DFT results

With DD-PBE0 on HSE06 geometries, we obtain for a Ga-site vacancy (V_{Ga}) in GaAs (charge 0, spin 3/2, about C3v symmetry, nucleus: As with 3 Ga at 2.46 Å, with the most spin) (remark: rough, as it's sensitive to the k-mesh) a CQ(⁷⁵As) of 98.6 MHz.